Crystal & Space group & System & Functional & Remark & Result \\
\hline
Se₂Si & Ibam & at 4 GPa & HSE06+D3 & - & distance from selenium to the furthest atom in its first coordination sphere 2.258 angstrom; ΔV/V -20.82 % \\
Na2Ga2OSe3 & C2 & +1% uniaxial strain along [010] & r2SCAN meta-GGA & - & distance from selenium to the furthest atom in its first coordination sphere 2.427 angstrom; average transverse strain -0.399 % \\
InScSe₃Zn & Cmcm & -1% biaxial strain in the (010) plane & r2SCAN meta-GGA & - & distance from selenium to the furthest atom in its first coordination sphere 2.760 angstrom; lattice strain Δd/d0 of the (010) planes 0.831 % \\
CdHgSeTe & Pm & -1.6% uniaxial strain along [001] & r2SCAN meta-GGA & - & distance from selenium to the furthest atom in its first coordination sphere 2.721 angstrom; average transverse strain 0.564 % \\
CdSe₃Zn₂ & Imm2 & at 4 GPa & r2SCAN meta-GGA & - & distance from selenium to the furthest atom in its first coordination sphere 2.600 angstrom; ΔV/V -5.671 % \\
Hg2Cd2Se3Te & Pm & -1.5% biaxial strain in the (100) plane & r2SCAN meta-GGA & - & distance from selenium to the furthest atom in its first coordination sphere 2.688 angstrom; lattice strain Δd/d0 of the (100) planes 1.304 % \\
CdSe₄TeZn₄ & Imm2 & at 1.5 GPa & HSE06 hybrid DFT & - & distance from selenium to the furthest atom in its first coordination sphere 2.621 angstrom; ΔV/V -2.485 % \\
Cu2HgSnSe3Te & Cm & -1% biaxial strain in the (010) plane & r2SCAN meta-GGA & - & distance from selenium to the furthest atom in its first coordination sphere 2.700 angstrom; lattice strain Δd/d0 of the (010) planes 0.914 % \\
InSe & C2/m & -4.5% uniaxial strain along [001] & HSE06+D3 & - & distance from selenium to the furthest atom in its first coordination sphere 2.671 angstrom; average transverse strain 0.701 % \\
monoclinic As₂Se₃ & - & +1.5% biaxial strain in the (010) plane & r2SCAN+D3(BJ) & - & distance from selenium to the furthest atom in its first coordination sphere 2.453 angstrom; lattice strain Δd/d0 of the (010) planes -0.681 % \\
BrSeV & P2₁/m & at 4 GPa & HSE06+D3 & - & distance from selenium to the furthest atom in its first coordination sphere 2.474 angstrom; ΔV/V -11.31 % \\
Se₃Zr & P2₁/m & -2% uniaxial strain along [010] & r2SCAN+D3(BJ) & - & distance from selenium to the furthest atom in its first coordination sphere 2.887 angstrom; average transverse strain 0.444 % \\
CdSSeZn & Pmm2 & -1.2% biaxial strain in the (001) plane & r2SCAN meta-GGA & - & distance from selenium to the furthest atom in its first coordination sphere 2.624 angstrom; lattice strain Δd/d0 of the (001) planes 1.535 % \\
ordered Sr₀.₇₅Ca₀.₂₅Se₂ & P2 & +2.4% uniaxial strain along [001] & HSE06 hybrid DFT & - & distance from selenium to the furthest atom in its first coordination sphere 2.413 angstrom; average transverse strain -1.035 % \\
BaHgSe2 & Amm2 & - & r2SCAN meta-GGA & - & distance from selenium to the furthest atom in its first coordination sphere 2.653 angstrom \\
AgBaS₂ScSe & Cmcm & at 1 GPa & r2SCAN meta-GGA & - & distance from selenium to the furthest atom in its first coordination sphere 2.775 angstrom; ΔV/V -1.774 % \\
Se₆Sn₂Ti & C2/m & -2.4% uniaxial strain along [010] & r2SCAN+D3(BJ) & - & distance from selenium to the furthest atom in its first coordination sphere 2.749 angstrom; average transverse strain 0.709 % \\
Cd₃Se₃TeZn & Cm & at 3 GPa & HSE06 hybrid DFT & - & distance from selenium to the furthest atom in its first coordination sphere 2.645 angstrom; ΔV/V -5.345 % \\
Cs₄Li₂Na₂Se₃Te & Fmm2 & at 4.5 GPa & HSE06 hybrid DFT & - & distance from selenium to the furthest atom in its first coordination sphere 2.747 angstrom; ΔV/V -15.40 % \\
Mg8SeSTe6 & Pm & +2% uniaxial strain along [010] & HSE06 hybrid DFT & - & distance from selenium to the furthest atom in its first coordination sphere 2.597 angstrom; average transverse strain -0.699 % \\
ordered In₂S₀.₅Se₀.₅ & C2/m & +2% biaxial strain in the (001) plane & r2SCAN meta-GGA & - & distance from selenium to the furthest atom in its first coordination sphere 2.958 angstrom; lattice strain Δd/d0 of the (001) planes -2.476 % \\
RbMoSeO6 & P312 & +3% uniaxial strain along [11-20] & r2SCAN meta-GGA & doubtful & distance from selenium to the furthest atom in its first coordination sphere 1.901 angstrom \\
Ag₃CuSe₆Si₂ & P1 & at 0.5 GPa & HSE06 hybrid DFT & - & distance from selenium to the furthest atom in its first coordination sphere 2.720 angstrom; ΔV/V -0.958 % \\
SSeSi & Ima2 & -1% biaxial strain in the (010) plane & HSE06+D3 & - & distance from selenium to the furthest atom in its first coordination sphere 2.264 angstrom \\